DFT results

* Hf1 In2 O5 [Cmcm], (001) slab, 10.7 Å thin film: DFT (r2SCAN) surface energy 1.21 J/m²
* C1 Co4 Ga2 Mn2 [I4/mmm], (101) slab, 4.2 Å thin film: DFT-PBEsol surface energy 2.22 J/m²
* Fe1 Ga1 Ir1 [P6̄2m], (101̄0) slab, 10.3 Å thin film: DFT (r2SCAN) surface energy 2.00 J/m²
* HfTaSi [P4/nmm], (100) surface, 7.6 Å film: DFT (LDA) (remark: doubtful: it includes the strain energy of another functional's geometry) surface energy 2.94 J/m²